DFT results

Compound; Symmetry; Method; Remark; Result
Ta3Nb4Au2; C2/m; r²SCAN; -; DOS at the Fermi level (SOC included) 0.84 per eV per atom
Rb₂Ba₃US₆; C2/m; r2SCAN+rVV10; -; mean atomic volume 31.0 A^3/atom
Sr₂US₄; Pbam; HSE; -; calculated smallest direct band-gap energy Eg,dir 2.58 eV
ordered Mg₀.₉₃₇₅Zn₀.₀₆₂₅O; P4/mmm; r²SCAN; -; "shear modulus μ 130 GPa; Young's modulus 310 GPa; Poisson coefficient 0.19; volumetric mass density 3.82 g cm⁻³; inverse volume compressibility 168 GPa; universal anisotropy index A^U 0.19"
Na₂BaTiO₄; I4̄2m; r²SCAN; -; energy separation ΔE to the next valence band 0.13 eV
K₈Au₂OSe; Cmmm; r²SCAN; -; "free-carrier plasma energy without interband screening 1.31 eV; minimum principal-axis bare plasma energy ħω_p,min 0.97 eV; position of the lowest plasmon resonance 1.34 eV; transparency bandwidth above the plasmon resonance 0.69 eV; solar absorptance at zero transmittance 74 %; daylight transmittance of a 10 nm film 73 %"
La₃Pt₄In₂Ge₂; P3̄m1; r²SCAN; -; enthalpy of formation -1.04 eV per atom
RbCeIn2Cl6; R3; r2SCAN+U; -; "average Bader volume of Rb 28.1 Å3; average Bader volume of Ce 20.6 Å3; average Bader volume of In 34.0 Å3; average Bader volume of Cl 36.6 Å3"
KAgNpBr₆; P3̄1c; r2SCAN+rVV10 shifted to the HSE06 gap; -; "ordinary index no at 589 nm (E ⊥ c) 1.98; n (E ∥ c, λ = 589 nm) 1.92"
GeSe; R3̄m; r2SCAN+rVV10; -; "4s-projected local density of states at the Fermi level per eV per germanium atom 0.012; 4p-projected local density of states at the Fermi level per eV per germanium atom 0.014; 4p-projected local density of states at the Fermi level per eV per selenium atom 0.023"
FeTaO₄; Pbcn; r2SCAN+U; -; "iron electric field gradient (Vzz) -3.17 ×10²¹ V/m²; quadrupole asymmetry parameter for iron 0.98; tantalum electric field gradient (Vzz) 21.2 ×10²¹ V/m²; quadrupole asymmetry parameter for tantalum 0.74; absolute value of eQV_zz/h at the tantalum nucleus 1626 MHz; max. NQR freq. (Ta) 328 MHz"
Y₅Fe₂B₆; R3̄m; r²SCAN; metallic, and in good metals electrons carry most of the heat; "B/G 1.22; longitudinal elastic wave velocity (vl) 5.84 km/s; transverse wave speed cT 3.66 km/s; average sound velocity 4.03 km/s; Debye temperature θD 481 K; κ_min 1.2 W m⁻¹ K⁻¹"
Sc₆Pd₅Bi; Immm; r²SCAN; -; enthalpy of formation -0.82 eV per atom
Ca₂YPt; Amm2; r²SCAN; -; "hyperbolic spectral bandwidth Δ(ħω) 0.00 eV; average interband ε₂ between 800 and 2500 nm 38"
La₄PtAu₃; Pmm2; r²SCAN; -; "imaginary dielectric function ε2 (interband only) at 0.5 eV 60; imaginary dielectric function ε2 (interband only) at 0.75 eV 37; imaginary dielectric function ε2 (interband only) at 1 eV 28; imaginary dielectric function ε2 (interband only) at 1.25 eV 22; imaginary dielectric function ε2 (interband only) at 1.5 eV 19; imaginary dielectric function ε2 (interband only) at 2 eV 11"
Zn₂NiMn₃O₈; C2/m; r2SCAN+U; -; "average Bader volume of Zn 10.7 Å3; average Bader volume of Ni 8.7 Å3; average Bader volume of Mn 7.4 Å3; average Bader volume of O 11.8 Å3"